Calculated properties

r2SCAN meta-GGA run on Fe3PbSn2 (P-6m2) finished: unit-cell parameter a = 5.359 Å, lattice parameter c = 4.622 Å, theoretical density = 8.845 g/cc, mean nearest-neighbour (NN) spacing = 2.665 Å
r2SCAN meta-GGA run on orthorhombic CsPbBr3 (Pnma) finished: distance from Cs to its farthest first-shell neighbor = 3.921 Å
PET-MAD-S 1.6 (machine-learned potential) run on Ag3Li (Pm-3m) finished: wavenumber of the lowest-lying optical phonon at the Brillouin zone centre (negative if imaginary) = 77.71 cm-1
GGA-PBEsol run on Be2CdS2Se (Imm2) finished: static k value = 9